{"compound": "In₃Sc₂YTe₆", "space_group": "C2/m", "method": "HSE06", "calculated band gap [eV]": 0.0}